La$_4$InCl$_5$ [C2/m, no. 12] was studied in TM, where its density of states within about 0.4 eV of the Fermi level equals 0.535 states/eV per atom.

Ga$_4$AlN$_2$As$_3$ [Cm, no. 8] was studied in mBEEF, where its density of states within about 0.4 eV of the Fermi level equals 0.089 states/eV per atom.

Within DFT (r2SCAN), V$_\text{Zn}^{×}$ (next to 2 Mg, 1 Ni and 9 Zn) in MgNiZn$_{11}$ [P$\bar{1}$, no. 2] (26-atom supercell) is found to have a density of states within about 0.4 eV of the Fermi level of 0.284 states/eV per atom.

A neutral Mo-on-Ta antisite (site 2 of 3) in Hf2Ta3Mo3C8 [P1] (32-atom cell) was studied in r²SCAN+D3(BJ)-ATM (remark: doubtful: the cells may differ in a second way, such as a distortion that only some of them made, so their differences needn't come from the stated change), where its density of states within about 0.4 eV of the Fermi level equals 0.285 states/eV per atom.

A neutral C-on-S antisite in Hf4C3S [P63/mmc] (48-atom cell) was studied in DFT (r2SCAN), where its density of states within about 0.4 eV of the Fermi level equals 0.185 states/eV per atom.

Within DFT (PBEsol), Rh$_\text{Ni}^{×}$ in Rh$_3$Ni [I4/mmm, no. 139] (32-atom supercell) is found to have a density of states within about 0.4 eV of the Fermi level of 1.472 states/eV per atom, a net spin moment of the cell of 0.001 μB and a largest spin moment on one atom of 0.000 μB.

Ag$_\text{Cu}^{×}$ in AgCu$_2$ [Fd$\bar{3}$m, no. 227] (48-atom supercell) was studied in DFT (r2SCAN), where its density of states within about 0.4 eV of the Fermi level equals 0.275 states/eV per atom.

Na$_\text{Ca}$ in Ba$_3$Sr$_3$Ca [P6$_3$/m, no. 176] (16.7% Na-doped) was studied in hybrid DFT (HSE06), where its density of states within about 0.4 eV of the Fermi level equals 1.214 states/eV per atom.

NbIr [Pmma, no. 51] was studied in HISS, where its density of states within about 0.4 eV of the Fermi level equals 0.659 states/eV per atom.

A neutral Be vacancy (site 2 of 2) in Be2Ru [P63/mmc] (36-atom cell) was studied in DFT (PBEsol), where its density of states within about 0.4 eV of the Fermi level equals 0.625 states/eV per atom.

Pb$_\text{Ag}$ in FeAgCuO$_4$ [C2/c, no. 15] (on 1 of 4 sublattice sites) was studied in AM05, where its density of states within about 0.4 eV of the Fermi level equals 0.529 states/eV per atom, its spin polarisation near the Fermi level equals -32.43 %, its net spin moment of the cell equals 6.97 μB and its largest spin moment on one atom equals 1.843 μB.

Mg substituting for Ti in Ti4Ir7Si6 [Im-3m] (1 in 8) was studied in hybrid DFT (HSE06), where its density of states within about 0.4 eV of the Fermi level equals 0.092 states/eV per atom.

Within DFT (PBEsol), Zr$_\text{Ti}$ in Ti$_2$MoSb [P4/mmm, no. 123] (on 1 of 16 sublattice sites) is found to have a density of states within about 0.4 eV of the Fermi level of 0.714 states/eV per atom.

Within DFT (r2SCAN), Cu$_\text{Ni}^{×}$ in NiCu$_5$ [Amm2, no. 38] (36-atom supercell) is found to have a density of states within about 0.4 eV of the Fermi level of 0.448 states/eV per atom.

Pt8In2P [Cmmm] was studied in HSE12s, where its density of states within about 0.4 eV of the Fermi level equals 0.372 states/eV per atom.

FeCo$_2$Ni$_2$ [I4mm, no. 107] was studied in DFT (PBEsol), where its density of states within about 0.4 eV of the Fermi level equals 1.127 states/eV per atom, its spin polarisation near the Fermi level equals -41.88 % and its largest spin moment on one atom equals 2.511 μB.